First-principles data

We ran r²SCAN on a Sn-on-Ti substitution (3-fold site) in C$_{5}$Ti$_{8}$ in R$\bar{3}$m, rhombohedral (on 1 of 16 sublattice sites) and found that its density of states within about 0.4 eV of the Fermi energy is 0.448 states/eV per atom.